lithium scandate (LiScO2) [I41/amd, no. 141] / r²SCAN / clamped-ion dielectric permittivity ε(∞) 3.94 / lattice contribution to the static dielectric constant 19.1 / refractive index (RI) 1.98 / n_max − n_min 0.011 / below-bandgap Fresnel reflectance 0.109 / electronic polarizability volume 4.79 Å³ per formula unit
nickel metavanadate (NiV2O6) [C2/m, no. 12] / HSE06 / clamped-ion dielectric permittivity ε(∞) 5.00 / refractive index (RI) 2.24 / n_max − n_min 0.217 / below-bandgap Fresnel reflectance 0.146 / electronic polarizability volume 13.6 Å³ per formula unit
Ge5F12 [P21/c, no. 14] / HSE06 / clamped-ion dielectric permittivity ε(∞) 2.69 / refractive index (RI) 1.64 / n_max − n_min 0.026 / below-bandgap Fresnel reflectance 0.059 / electronic polarizability volume 20.8 Å³ per formula unit
InCrF4 [C2/c] / HSE06 / clamped-ion dielectric permittivity ε(∞) 3.65 / refractive index (RI) 1.91 / n_max − n_min 0.184 / below-bandgap Fresnel reflectance 0.098 / electronic polarizability volume 9.59 Å³ per formula unit
FeGeS [P21/c] / HSE06 / clamped-ion dielectric permittivity ε(∞) 16.0 / refractive index (RI) 4.00 / n_max − n_min 0.447 / below-bandgap Fresnel reflectance 0.360 / electronic polarizability volume 8.35 Å³ per formula unit
CaAg6F8 [R-3, no. 148] / HSE06 / clamped-ion dielectric permittivity ε(∞) 3.11 / refractive index (RI) 1.76 / n_max − n_min 0.003 / below-bandgap Fresnel reflectance 0.076 / electronic polarizability volume 21.5 Å³ per formula unit
SbBO4 [I41/amd, no. 141] / HSE06 / clamped-ion dielectric permittivity ε(∞) 3.97 / refractive index (RI) 1.99 / n_max − n_min 0.006 / below-bandgap Fresnel reflectance 0.110 / electronic polarizability volume 6.40 Å³ per formula unit
C5H12CuIN2S [P-1, no. 2] / r²SCAN and r²SCAN+rVV10 / clamped-ion dielectric permittivity ε(∞) 3.22 / lattice contribution to the static dielectric constant 1.01 / refractive index (RI) 1.79 / n_max − n_min 0.262 / below-bandgap Fresnel reflectance 0.081 / electronic polarizability volume 24.3 Å³ per formula unit
tetragonal samarium vanadate [I41/amd, no. 141] / r²SCAN / clamped-ion dielectric permittivity ε(∞) 3.95 / lattice contribution to the static dielectric constant 6.74 / refractive index (RI) 1.99 / n_max − n_min 0.199 / below-bandgap Fresnel reflectance 0.109 / electronic polarizability volume 9.96 Å³ per formula unit
Gd3SbO3 [C2/m, no. 12] / r²SCAN and PBEsol / clamped-ion dielectric permittivity ε(∞) 13.4 / lattice contribution to the static dielectric constant 17.4 / refractive index (RI) 3.66 / n_max − n_min 1.769 / below-bandgap Fresnel reflectance 0.326 / electronic polarizability volume 26.0 Å³ per formula unit
CuZn2AlTe4 [I-42m] / r²SCAN and r²SCAN+rVV10 / clamped-ion dielectric permittivity ε(∞) 8.23 / lattice contribution to the static dielectric constant 2.05 / refractive index (RI) 2.87 / n_max − n_min 0.004 / below-bandgap Fresnel reflectance 0.233 / electronic polarizability volume 37.2 Å³ per formula unit
CuCrF5 [C2/c, no. 15] / r²SCAN+U and HSE06 / clamped-ion dielectric permittivity ε(∞) 2.48 / lattice contribution to the static dielectric constant 4.78 / refractive index (RI) 1.57 / n_max − n_min 0.044 / below-bandgap Fresnel reflectance 0.050 / electronic polarizability volume 6.67 Å³ per formula unit
BaSr2SnS4 [Imma, no. 74] / HSE06 / clamped-ion dielectric permittivity ε(∞) 5.55 / refractive index (RI) 2.36 / n_max − n_min 0.078 / below-bandgap Fresnel reflectance 0.163 / electronic polarizability volume 32.3 Å³ per formula unit
alluaudite-type AgMn3(H2AsO4)(AsO4)2 / r²SCAN+U and HSE06 / clamped-ion dielectric permittivity ε(∞) 3.28 / lattice contribution to the static dielectric constant 12.8 / refractive index (RI) 1.81 / n_max − n_min 0.032 / below-bandgap Fresnel reflectance 0.083 / electronic polarizability volume 25.7 Å³ per formula unit
cubic calcium metatantalate / HSE06 / clamped-ion dielectric permittivity ε(∞) 4.50 / refractive index (RI) 2.12 / n_max − n_min 0.000 / below-bandgap Fresnel reflectance 0.129 / electronic polarizability volume 15.1 Å³ per formula unit
ZnNi2O4 [I41/a, no. 88] / HSE06 / clamped-ion dielectric permittivity ε(∞) 6.17 / refractive index (RI) 2.48 / n_max − n_min 0.108 / below-bandgap Fresnel reflectance 0.181 / electronic polarizability volume 10.4 Å³ per formula unit
Ca2ZrO4 [Pbam] / r²SCAN / clamped-ion dielectric permittivity ε(∞) 3.83 / lattice contribution to the static dielectric constant 14.7 / refractive index (RI) 1.96 / n_max − n_min 0.092 / below-bandgap Fresnel reflectance 0.105 / electronic polarizability volume 10.7 Å³ per formula unit
BaTiGeO5 [C2/c] / HSE06 / clamped-ion dielectric permittivity ε(∞) 4.13 / refractive index (RI) 2.03 / n_max − n_min 0.187 / below-bandgap Fresnel reflectance 0.116 / electronic polarizability volume 13.3 Å³ per formula unit
potassium metaarsenate (KAsO3) [P-1, no. 2] / HSE06 / clamped-ion dielectric permittivity ε(∞) 2.34 / refractive index (RI) 1.53 / n_max − n_min 0.040 / below-bandgap Fresnel reflectance 0.044 / electronic polarizability volume 6.49 Å³ per formula unit
barium hexafluoronickelate(IV) (BaNiF6) [R-3m, no. 166] / r²SCAN+U (remark: has imaginary modes) / clamped-ion dielectric permittivity ε(∞) 2.87 / refractive index (RI) 1.69 / n_max − n_min 0.058 / below-bandgap Fresnel reflectance 0.066 / electronic polarizability volume 9.88 Å³ per formula unit / largest ωLO among the polar modes 686 cm⁻¹
zinc antimonate (ZnSb2O6) [P42/mnm, no. 136] / HSE06 / clamped-ion dielectric permittivity ε(∞) 3.98 / refractive index (RI) 1.99 / n_max − n_min 0.090 / below-bandgap Fresnel reflectance 0.110 / electronic polarizability volume 12.1 Å³ per formula unit
huntite-type terbium iron borate / HSE06 / clamped-ion dielectric permittivity ε(∞) 3.85 / refractive index (RI) 1.96 / n_max − n_min 0.080 / below-bandgap Fresnel reflectance 0.105 / electronic polarizability volume 23.2 Å³ per formula unit
NdGeBO5 [P21/c, no. 14] / HSE06 / clamped-ion dielectric permittivity ε(∞) 3.24 / refractive index (RI) 1.80 / n_max − n_min 0.022 / below-bandgap Fresnel reflectance 0.082 / electronic polarizability volume 9.71 Å³ per formula unit
alpha-copper nitrate / r²SCAN and HSE06 / clamped-ion dielectric permittivity ε(∞) 2.52 / lattice contribution to the static dielectric constant 1.76 / refractive index (RI) 1.59 / n_max − n_min 0.114 / below-bandgap Fresnel reflectance 0.052 / electronic polarizability volume 9.49 Å³ per formula unit; vs experimental value: Cu(NO3)2 (phase not stated): refractive index = 1.709 (at 589 nm, least principal value)